1. a-Si₃N₄ surface bearing 4.3 NH₂ groups and 4.3 NH groups per nm², bis(cyclopentadienyl)ruthenium adsorbed, 1.16 nm² supercell: r²SCAN+rVV10 (remark: one patch of a glass that a learned potential made; the slab has a lower form) closest approach of the molecule's Ru to any surface H atom 2.95 Å, net Bader charge of the adsorbed molecule 0.00 e
2. OH-terminated a-WO₃ (4.1 OH/nm²) as a model for tungsten native oxide, (benzene)(1,3-cyclohexadiene)ruthenium adsorbed, 1.46 nm² supercell: r²SCAN+rVV10 (remark: one patch of a glass that a learned potential made) closest approach of the molecule's Ru to any surface H atom 2.49 Å, maximum fractional increase in the molecule's Ru-C bond length upon adsorption 3 %, net Bader charge of the adsorbed molecule 0.16 e
3. Co native oxide surface model: wurtzite CoO(0001), 5.7 OH/nm², all bridging, bis(ethylcyclopentadienyl)ruthenium adsorbed on a full inhibitor layer of aniline (bound by aniline + OH* → C6H6N* + H2O; 3.6 per nm²), less one molecule per cell,, 1.40 nm² supercell: r²SCAN+rVV10 (remark: the reference layer relaxed to a lower form) closest approach of the molecule's Ru to any surface H atom 2.80 Å, z-position of the precursor Ru relative to the top heavy atom of the undisturbed layer -0.5 Å, net Bader charge of the adsorbed molecule -0.01 e
4. amorphous Ta₂O₅ surface with an OH density of 4.7 nm⁻², bis(ethylcyclopentadienyl)ruthenium adsorbed on a full inhibitor layer of acetic acid (bound by AcOH + OH* → C2H3O2* + H2O; 3.9 per nm²), less one molecule per cell,, 1.27 nm² supercell: r²SCAN+rVV10 (remark: one patch of a glass that a learned potential made; the slab has a lower form) closest approach of the molecule's Ru to any surface H atom 2.70 Å, z-position of the precursor Ru relative to the top heavy atom of the undisturbed layer -1.7 Å, net Bader charge of the adsorbed molecule 0.06 e